Calculated properties

PBEsol on HSE06 geometries run on amorphous SiO2 on an amorphous InGaZnO4 substrate, O vacancy with added F (charge +1; 1.3 Å into the amorphous InGaZnO4 from the interface; nearest its centre are F at 0.0 Å, Ga at 1.9 Å and In at 2.2 Å) in a stack (remark: atoms' shifts narrowly missed their lab check; one small model of the interface; includes a wider rearrangement of the stack) finished: initial-state O 1s binding-energy shift caused by the defect (one atom 3.0 Å from the defect's centre) = 0.42 eV, initial-state In 3d binding-energy shift caused by the defect (one atom 3.0 Å from the defect's centre) = 0.79 eV, initial-state Zn 2p binding-energy shift caused by the defect (one atom 3.1 Å from the defect's centre) = 0.06 eV, initial-state O 1s binding-energy shift caused by the defect (mean over 2 atoms 3.1 Å from the defect's centre, the lower in value of 2 sorts there) = 0.19 eV, initial-state O 1s binding-energy shift caused by the defect (one atom 3.1 Å from the defect's centre, the higher in value of 2 sorts there) = 0.27 eV, initial-state O 1s binding-energy shift caused by the defect (one atom 3.2 Å from the defect's centre) = 0.63 eV
PBEsol on HSE06 geometries run on SiO2-covered Si(110), interstitial H (charge +1; 1.3 Å into the amorphous SiO2 from the interface; nearest its centre are H at 0.0 Å, O at 1.0 Å and O at 1.9 Å) in a stack (remark: atoms' shifts narrowly missed their lab check; one small model of the interface) finished: initial-state O 1s binding-energy shift caused by the defect (one atom 3.5 Å from the defect's centre) = 0.44 eV, initial-state O 1s binding-energy shift caused by the defect (one atom 3.6 Å from the defect's centre, the lower in value of 2 sorts there) = 0.40 eV, initial-state O 1s binding-energy shift caused by the defect (one atom 3.6 Å from the defect's centre, the higher in value of 2 sorts there) = 0.48 eV, initial-state Si 2p binding-energy shift caused by the defect (one atom 3.8 Å from the defect's centre) = 0.36 eV
PBEsol on HSE06 geometries run on amorphous HfO2 on an amorphous Al2O3 substrate, interstitial H (charge +1; 1.9 Å into the amorphous Al2O3 from the interface; nearest its centre are H at 0.0 Å, O at 1.0 Å and O at 2.3 Å) in a stack (remark: atoms' shifts narrowly missed their lab check; one small model of the interface) finished: initial-state O 1s binding-energy shift caused by the defect (one atom 1.0 Å from the defect's centre) = 2.16 eV, initial-state O 1s binding-energy shift caused by the defect (one atom 2.3 Å from the defect's centre) = 0.63 eV, initial-state Al 2p binding-energy shift caused by the defect (one atom 2.3 Å from the defect's centre) = 0.70 eV, initial-state O 1s binding-energy shift caused by the defect (mean over 2 atoms 2.5 Å from the defect's centre) = 0.27 eV, initial-state Al 2p binding-energy shift caused by the defect (one atom 2.5 Å from the defect's centre) = 0.44 eV, initial-state Al 2p binding-energy shift caused by the defect (one atom 2.6 Å from the defect's centre) = 0.51 eV